Simulation summary

α-Al2O3 (space group R-3c), Ga on Al's site next to interstitial H, charge 0, spin 1/2, about C3 symmetry, nucleus: Ga with 1 H at 1.86 Å and 6 O at 1.93 to 2.05 Å, part of the defect, 1.86 Å from the atom with the most spin
functional: PBEsol on HSE06 geometries
remark: this charge is never the stable one; the isotropic part lacks core polarization
isotropic hyperfine parameter a(⁶⁹Ga): -45.5 MHz
⁶⁹Ga anisotropic hyperfine parameter b (A∥ = a + 2b): 13.4 MHz

Mn at the Σ13 (510)[001] symmetric tilt grain boundary in bcc Mo, one solute atom per 0.76 nm²
functional: PBEsol
remark: the same calculation in r2SCAN missed its lab check
ΔE_seg for the most stable segregation site, bulk Mo substitutional reference (negative = attractive): -0.71 eV

amorphous InZnO_x (In/Zn = 5/1), O atom (of a hydroxyl; neighbours In at 2.18 Å (which has 6 O), In at 2.19 Å (5 O), In at 2.32 Å (6 O); H at 0.983 Å; 0.98 Å from the defect) at interstitial H (charge +1; as a hydroxyl; nearest metals Zn at 2.3 Å, In at 2.4 Å, In at 2.4 Å, In at 2.6 Å and In at 3.7 Å)
functional: LAK on r2SCAN geometries
remark: such values missed their lab check; a learned potential made the glass
¹⁷O quadrupole coupling constant (C_Q): -4.81 MHz
EFG tensor asymmetry: 0.49

wurtzite AlN (space group P63mc), Os on Al's site, charge 0, spin 1/2, about Cs symmetry, nucleus: Al with 4 N at 1.86 to 1.89 Å, 3.12 Å from the atom with the most spin, mean of 2 alike
functional: HSE06
remark: the isotropic part lacks core polarization
a_iso(²⁷Al): -8.45 MHz
²⁷Al anisotropic hyperfine constant b (A∥ = a + 2b): 0.97 MHz

bare Pt(111) surface, O atom (bonded to O, and to Pt of the surface) of intact adsorbed O2, coverage 0.94 per nm²
functional: r2SCAN+rVV10
d_O-O: 1.39 angstrom
r(O_ads–Pt_surf): 2.00 angstrom
height h above the top non-H atom of the adsorbate-free slab: 1.8 angstrom

hfac (hexafluoroacetylacetonate) H-loss step Ir(hfac)(CO)2* → Ir(CF3C(O)CC(CF3)O)(CO)2* + H* on Ir(211) precovered with 4.4 Al per nm², 1.82 nm² cell, hfac: hexafluoroacetylacetonate
functional: RPBE//rev-vdW-DF2
remark: it may split as it lands; the barrier may be too high, as the path starts above the reactants' lowest state
reaction barrier measured from the adsorbed reactant: 2.26 eV

α-cristobalite SiO2(101) with 4.9 single silanols per nm², Cl atom (in C2H7Cl2HfN2; bonded to Hf; accepting an H bond from O; one of 2 alike) of the adsorbed product of the step O-HfCl3* + Me2NNH2 → O-HfCl2(NHNMe2)* + HCl (earlier: HfCl4 binds at O-H and loses Cl as HCl), coverage 0.61 per nm²
functional: PBEsol ΔSCF on r2SCAN+rVV10 geometries
remark: not checked against measurements; the product may have lower forms
Cl 2p3/2 binding energy minus that of Cl bonded to Hf in gaseous HfCl4: -1.52 eV

m-hafnia, Ti_Hf–S_O center, charge +1, spin 1/2, on the O site with 3 Hf at a mean 2.08 Å, about C1 symmetry, nucleus: Hf with 6 O at 2.07 to 2.19 Å and 1 S at 2.49 Å, 2.49 Å from the atom with the most spin
functional: HSE06
remark: this charge is never the stable one
Voronoi spin population of the atom: 0.000 electrons
spin-up minus spin-down p occupation in the atom's PAW sphere: -0.001 electrons
d contribution to the site's PAW-sphere spin magnetisation: -0.002 electrons

alpha-AlF3 (01-12), 6-fold coordinated site, reaction AlH* + 2 F* → Al vacancy + AlHF2(g) at a top Al atom (originally bonded to 6 F), 1.92 nm² cell
functional: r2SCAN+rVV10
remark: not checked against measurements
E_des of the etch product: 5.41 eV

amorphous InZnO_x (In/Zn = 1/2), O atom (bonded to 2 In and 2 Zn; 2.29 Å from the defect) at an O vacancy holding one H (charge +1; as H on metal; the missing O was bonded to 5 Zn; nearest metals Zn at 1.9 Å, Zn at 2.0 Å, Zn at 2.1 Å, Zn at 2.4 Å and Zn at 2.5 Å)
functional: r2SCAN
remark: such values missed their lab check; a learned potential made the glass
¹⁷O quadrupole coupling constant (C_Q): 2.56 MHz
EFG tensor asymmetry: 0.15

monoclinic zirconium dioxide (space group P2_1/c), N_O–N_O center, charge +1, spin 1/2, on the O site with 3 Zr at a mean 2.09 Å and the O site with 3 Zr at a mean 2.09 Å, about C1 symmetry, nucleus: N with 1 N at 1.35 Å and 3 Zr at 2.21 to 2.22 Å, part of the defect, 1.35 Å from the atom with the most spin
functional: HSE06
remark: the sign means little, as η is near 1
¹⁴N nuclear quadrupole coupling constant: 3.14 MHz
asymmetry parameter of the electric-field-gradient (EFG) tensor: 0.98

V_O with added F near the a-Hf0.5Zr0.5O2/a-SiO2 interface, 0.3 Å into the amorphous Hf0.5Zr0.5O2 from interface 1
functional: HISS
remark: one site in one model; includes a wider rearrangement of the stack; its depth differs with its charge; the same calculation in HSE06 missed its lab check
E(+1/-1) − E_V, with E_V of amorphous Hf0.5Zr0.5O2: 4.61 eV

reaction Ti(CH3CH(CH3)O)4* → Ti(CH3CH(CH3)O)3* + CH3CH(CH3)O* on Si/Ti-terminated C54-TiSi2(131) (axes a < b < c)
functional: optB88-vdW//rev-vdW-DF2
remark: this method puts whole depositions too far uphill
ΔE_rxn (species adsorbed separately): -1.36 eV

a-InGaZnO4 (6.9 OH/nm²), band of the bend of OH bonded to Ga (the higher in wavenumber of 2 such; one mode per cell) at the reacting site before the step O-H* + AlMe3 → O-AlMe2* + CH4, 1.2 nm² cell
functional: r2SCAN+rVV10
remark: not checked against measurements; one small patch, and a learned potential made the glass
out-of-plane IR intensity per cell: 19 km/mol

(110) face of InAs with no preadsorbed species, etch step HCl(g) → Cl (on 1 In) + H (on 1 As) (HCl splitting its H-Cl bond, starting over In and As), 1.57 nm² cell
functional: r2SCAN+rVV10
scissile Cl–H bond length in the transition structure: 1.48 angstrom

single O atom inserted into amorphous Ni60Nb40, in one cell, at the highest saddle of the easiest endless path, with nearby atoms Ni 1.89, Nb 2.02, Nb 2.03, Ni 2.17, Nb 2.29, Nb 2.57 Å away, without zero-point energy
functional: PBEsol on rescaled r2SCAN geometries
remark: not checked against measurements; a most stable site has a host atom moved to another place, and a lower one may have been missed; an unconverged hop may be higher; for H in metallic glasses such barriers are mostly above the measured ones; a learned potential made the glass
activation barrier for diffusion: 1.80 eV

amorphous In-Ga-Zn oxide (In:Ga:Zn = 1:2:1), O atom (neighbours Zn at 1.88 Å (which has 4 O), Zn at 1.96 Å (3 O), Ga at 1.98 Å (6 O), Zn at 2.09 Å (4 O); 2.62 Å from the defect) at interstitial H (charge -1; as H on metal; nearest metals Zn at 1.6 Å, Zn at 1.8 Å, Zn at 2.9 Å, In at 3.3 Å and Ga at 3.5 Å)
functional: LAK ΔSCF on r2SCAN geometries
remark: not checked against measurements; a learned potential made the glass; usually not the lowest form at this charge; includes a lasting rearrangement of the glass; without the cell's charged background, about 0.2 eV higher per unit of positive charge
O 1s core-level shift (CLS) from the mean O binding energy in the pristine film: -0.27 eV

gaseous AlC4H13N2 in the saturated vapor over solid Al2(C2H7N2)2(Me)4 (C2H7N2 has SMILES CN(C)[NH-]), molecular crystal, space group P-1, 1 formula unit per primitive cell, hypothetical packing copied from the Ga analogue
functional: r2SCAN-D4//rev-vdW-DF2
remark: the same calculation in rev-vdW-DF2 missed its lab check on differences between like compounds; melting and decomposition are ignored; this method overstates metal-organics' vapor pressures, on average over tenfold; a very soft mode may overstate the entropy and pressure
vapor mole fraction y_i at P_sat = 1 Torr: 4.7e-11

free-standing (111) slab of monoclinic (P21/c) Hf0.5Zr0.5O2 with 6 cation layers, Hf and Zr in alternate planes, bare, doped with 1 Sr for Hf and 1 O vacancy per 49 Å² cell, dopants in the second cation layer
functional: r2SCAN+rVV10
remark: not checked against measurements
⟨ECoN⟩ of Sr: 7.0
mean strontium bond length ⟨d⟩: 2.481 angstrom
average net Bader charge per Sr atom: 1.61 e
shortest Sr–vacancy distance d(Sr–V_O): 3.54 angstrom
average bond vector change in regions remote from the dopants: 0.02 angstrom

CH3CH2CH2CH2* → CH3CH2CH2CH* + H* on the Sc/Si-terminated ScSi(010) surface (lattice constants c < a < b)
functional: harmonic transition-state theory on rev-vdW-DF2
remark: this method missed its lab check on barriers
log10 of the rate constant of the forward reaction in s⁻¹ at 200 °C: -3.1
log10 of the rate constant of the forward reaction in s⁻¹ at 300 °C: -0.3
log10 of the rate constant of the forward reaction in s⁻¹ at 400 °C: 1.7
log10 of the reverse rate constant in s⁻¹ at 300 °C, per site at unit coverages: 5.0

cubic zinc-blende ZnS with 50% of the cations substituted by Cd, stress-free, one quasi-random Zn24Cd24S48 cell
functional: r2SCAN+rVV10
mean net Bader charge of Zn: 0.97 e
mean net Bader charge of Cd: 0.93 e
mean net Bader charge of S: -0.95 e

Sr,W-codoped polar orthorhombic Hf0.5Zr0.5O2 (Pca2₁) with 3.12% Sr and 3.12% W on the cation sites, stress-free, one quasi-random Hf15Zr15SrWO64 cell
functional: r2SCAN+rVV10
average volume per cation: 33.79 Å^3
avg. polar displacement of anions vs. ideal fluorite lattice sites: 0.282 angstrom

wurtzite Al0.75Sc0.25N with 8.33% Be on the cation sublattice and 8.33% O on the anion sublattice, stress-free, one quasi-random Al32Sc12Be4N44O4 cell, lowest unconstrained path found for polarization reversal in 48 formula units
functional: HSE06 on r2SCAN+rVV10 geometries
remark: not checked against measurements
barrier height for polarization switching: 63.6 meV per formula unit

(111) face of Cu2O with no preadsorbed species, etch step Cl2(g) → 2 Cl (each on 1 Cu), with the surface's Cu-Cu formed, and Cu-Cu and Cu-Cu parted (Cl2 breaking its Cl-Cl bond), 1.24 nm² cell
functional: HSE06-D3(BJ)//r2SCAN+rVV10
remark: the surface is metastable, as it has a lower form
computed thin-slab bandgap (before the etch step, surface states included): 2.05 eV
slab HOMO energy vs. vacuum before the reaction step: -5.84 eV
lowest unoccupied level of the slab relative to the vacuum level before reaction: -3.79 eV